Calculated properties

| Formula | Symmetry | Case | Functional | Remark | Result |
|---|---|---|---|---|---|
| Mg3Cd3S2Se4 | P3m1 | Br-for-S substitution (next to 4 Mg), 1 in 8 | LAK | doubtful: it includes the strain energy of another functional's geometry | energy of substitution 1.76 eV |
| TiCoAl | Cmcm | - | HSE12s | - | average DOS within approximately ±0.4 eV of the Fermi level 0.381 states/eV per atom |
| Ta2NbVN4(11-20) slab | P-6m2 | 7.2 Å film | GGA-PBEsol | - | E_surf 3.24 J/m2 |
| YScPd2 | Fm-3m | - | vdW-DF3-opt1 | - | theoretical bandgap 0.00 eV |